First-principles data

Calculations on CaSnAs$_2$ (I4/mcm) with r2SCAN+rVV10 yield a minimum site-exchange energy of two unlike atoms of 1.77 eV.
With r²SCAN, we obtain for Ag$_3$AsS$_4$ (silver thioarsenate) (Pmn2$_1$) a minimum site-exchange energy of two unlike atoms of 2.64 eV.
With r2SCAN+rVV10, we obtain for Li2ThBi2 (P-3m1) a minimum site-exchange energy of two unlike atoms of 2.71 eV.
Calculations on Ag$_3$NbS$_4$ (P-43m) with r²SCAN yield a minimum site-exchange energy of two unlike atoms of 3.07 eV.